DFT (r2SCAN) predicts that LiPa9(001) [C2/m] has a work function of 3.04 eV.
r²SCAN+rVV10 gives BaPtP(100) [P213] a work function of 3.08 eV.
DFT (r2SCAN) gives Hf3P2(011) [Pnma] a work function of 3.64 eV.
DFT-PBE gives trigonal BaSi2(10-11) [P-3m1] a work function of 3.10 eV.
r²SCAN+rVV10 gives ThSiS(001) [I4/mmm] a work function of 4.21 eV.
DFT (r2SCAN) predicts that Zr2Ir6Pt7Al5(113) [P4/mmm] has a work function of 4.63 eV.
r²SCAN+rVV10 gives SrPdAs(10-12) [P63/mmc] a work function of 3.87 eV.
DFT (r2SCAN) predicts that the (100) surface of RaNiSi [C2/m] (no spin) has a work function of 1.89 eV.
DFT-PBE gives LaCu(110) [Pm-3m] a work function of 2.75 eV.
DFT (r2SCAN) predicts that the (10-10) surface of Pd2ZrAl [P63/mmc] has a work function of 4.20 eV.
DFT (r2SCAN) gives TiAs(10-10) [P63/mmc] a work function of 4.38 eV.
DFT (r2SCAN) gives Ti2Pb2O(0001) [P-3m1] a work function of 4.37 eV.